First-principles data

compound, symmetry, functional, remark, magnetic moment [μB/atom]
Ca3Nd2Ir3O12, P-62m, GGA-PBE, 4f moments left out, 0.03
LiVAlH6, P-31c, r²SCAN, -, 0.00
PbRhLi2, "F-43m, No. 216", r²SCAN, -, 0.00
Cu2Ba2O5, "Pmmm, No. 47", r²SCAN, the magnetic order is undecided, 0.07